Computed values

With PET-OMat-S (machine-learned potential), we obtain for BaSrAl7Ge [P4mm] a bulk modulus B0 of 53 GPa. Calculations on Ga2Al3N2As3 [R3m] with PET-MAD-S 1.6 (machine-learned potential) yield a bulk modulus B0 of 95 GPa.